Simulation summary

| crystal | case | functional | remark | carbon 1s ionisation energy referred to the adsorbate-free surface's vacuum level after calibration against a single measured line [eV] |
|---|---|---|---|---|
| am-Al$_{2}$O$_{3}$ with a surface F concentration of 7.2 at./nm² | C atom (in CH3; bonded to 3 H, and to Al of the surface) of reacted InMe3 (split into C2H6In (on F) and CH3 (on Al)), coverage 0.90 per nm² | HSE06 ΔSCF on r²SCAN+rVV10 geometries | its lab check passed, but had no case like this; one small patch, and a learned potential made the glass; the surface is metastable, as it has a lower form; other products may be lower | 290.41 |